DFT results

| formula | case | method | remark | result |
|---|---|---|---|---|
| a-InGaZnO (In:Ga:Zn = 5:1:3) | Zn atom (bonded to 4 O; 2.95 Å from the defect) at an O vacancy holding one H (charge +1; as H on metal; the missing O was bonded to 1 Ga and 2 Zn; nearest metals Ga at 1.8 Å, Zn at 2.0 Å, Zn at 2.3 Å, Zn at 2.9 Å and Zn at 3.2 Å) | r2SCAN meta-GGA | such values missed their lab check; a learned potential made the glass | quadrupole coupling C_Q of ⁶⁷Zn 25.3 MHz; field-gradient asymmetry η 0.27 |
| amorphous InGaZnO4 of low density (4.75 g/cm³) | Zn atom (bonded to 4 O; 3.31 Å from the defect) at interstitial H (charge +1; as a hydroxyl; nearest metals Ga at 2.4 Å, In at 2.6 Å, Zn at 2.8 Å, Ga at 3.2 Å and Zn at 3.3 Å) | r2SCAN meta-GGA | such values missed their lab check; a learned potential made the glass | quadrupole coupling C_Q of ⁶⁷Zn 20.4 MHz; field-gradient asymmetry η 0.78 |
| amorphous In-Ga-Zn oxide (In:Ga:Zn = 1:1:4) | Zn atom (bonded to 4 O at 1.95 to 2.02 Å), defect-free, quenched sample 4 | LAK on r2SCAN geometries | such values missed their lab check; a learned potential made the glass | quadrupole coupling C_Q of ⁶⁷Zn -19.8 MHz |
| amorphous In-Ga-Zn oxide (In:Ga:Zn = 3:1:2) | Zn atom (bonded to 5 O at 1.99 to 2.17 Å), defect-free, quenched sample 2 | LAK on r2SCAN geometries | such values missed their lab check; a learned potential made the glass | quadrupole coupling C_Q of ⁶⁷Zn 6.7 MHz |
| a-InGaZnO (In:Ga:Zn = 1:1:2) | Zn atom (bonded to 4 O; 3.49 Å from the defect) at an O vacancy holding two H (charge +2; as one H on metal and a hydroxyl; the missing O was bonded to 2 In and 2 Zn; nearest metals In at 2.0 Å, Zn at 2.5 Å, In at 2.8 Å, Zn at 3.1 Å and Zn at 3.5 Å) | LAK on r2SCAN geometries | such values missed their lab check; a learned potential made the glass | quadrupole coupling C_Q of ⁶⁷Zn 30.4 MHz |
| amorphous indium-zinc oxide (1:3 In:Zn) | Zn atom (bonded to 4 O; 3.51 Å from the defect) at interstitial H (charge -1; as H on metal; nearest metals Zn at 1.7 Å, Zn at 1.7 Å, In at 2.6 Å, Zn at 2.8 Å and Zn at 3.0 Å) | LAK on r2SCAN geometries | such values missed their lab check; a learned potential made the glass; usually not the lowest form at this charge; includes a lasting rearrangement of the glass | quadrupole coupling C_Q of ⁶⁷Zn 12.7 MHz |
| amorphous In-Ga-Zn oxide (In:Ga:Zn = 2:1:2) | Zn atom (with a share of the trapped electrons; neighbours O at 1.97, 2.02 and 2.19 Å; nearest metal Ga at 2.55 Å; 1.58 Å from the defect) at an O vacancy (charge 0; the missing O was bonded to 1 In, 1 Ga and 1 Zn; nearest metals Ga at 1.5 Å, Zn at 1.6 Å, In at 2.2 Å, Zn at 3.3 Å and Zn at 3.4 Å) | LAK on r2SCAN geometries | such values missed their lab check; a learned potential made the glass | quadrupole coupling C_Q of ⁶⁷Zn 20.7 MHz; field-gradient asymmetry η 0.56 |
| a-InGaZnO (In:Ga:Zn = 1:3:6) | Zn atom (bonded to 4 O; 2.45 Å from the defect) at interstitial H (charge +1; as a hydroxyl; nearest metals Zn at 2.4 Å, Zn at 2.5 Å, Zn at 2.5 Å, Zn at 2.6 Å and Ga at 2.8 Å) | LAK on r2SCAN geometries | such values missed their lab check; a learned potential made the glass | quadrupole coupling C_Q of ⁶⁷Zn 20.7 MHz |